Calculated properties

DD-PBE0 on HSE06 geometries gives F on O's site next to Y on Ti's site in anatase TiO2 [I41/amd] (charge +1, spin 1/2, about C2v symmetry, nucleus: F with 2 Ti at 2.16 to 2.18 Å and 1 Y at 2.22 Å, part of the defect, 4.55 Å from the atom with the most spin) (remark: a lower, rearranged state exists) a ¹⁹F isotropic hfc constant of -3.62 MHz, a ¹⁹F axial hyperfine parameter (A∥ − a_iso)/2 of -0.10 MHz and a local spin population from Voronoi analysis of -0.001 electrons.

DD-PBE0 on HSE06 geometries gives F on O's site next to Ge on Al's site in alpha-Al2O3 [R-3c] (charge -1, spin 1/2, about C1 symmetry, nucleus: F with 3 Al at 1.80 to 2.02 Å, part of the defect, 2.24 Å from the atom with the most spin) (remark: this charge is never the stable one) a ¹⁹F isotropic hfc constant of -108 MHz, a ¹⁹F axial hyperfine parameter (A∥ − a_iso)/2 of 24.2 MHz and a local spin population from Voronoi analysis of 0.017 electrons.

DD-PBE0 on HSE06 geometries gives a complex of a calcium dopant on an yttrium site and a fluorine dopant on an oxygen site in cubic yttrium oxide (charge +1, spin 1/2, on the Y site with 6 O at a mean 2.28 Å, about C1 symmetry, nucleus: F with 3 Y at 2.34 to 2.47 Å and 1 Ca at 2.43 Å, part of the defect, 3.65 Å from the atom with the most spin) a ¹⁹F isotropic hfc constant of -0.52 MHz, a ¹⁹F axial hyperfine parameter (A∥ − a_iso)/2 of 1.14 MHz and a local spin population from Voronoi analysis of 0.000 electrons.

r2SCAN on HSE06 geometries gives F on O's site next to N on O's site in hexagonal La2O3 [P-3m1] (charge -1, spin 1/2, on the O site with 6 La at a mean 2.73 Å and the O site with 4 La at a mean 2.39 Å, about Cs symmetry, nucleus: F with 6 La at 2.73 to 2.87 Å and 5 O at 3.02 to 3.10 Å, part of the defect, 5.04 Å from the atom with the most spin) (remark: this charge is never the stable one; the defect's images may have set the spin's place; in a test radical the isotropic part was over 25% off the all-electron value) a ¹⁹F isotropic hfc constant of 1.82 MHz and a ¹⁹F axial hyperfine parameter (A∥ − a_iso)/2 of 3.36 MHz.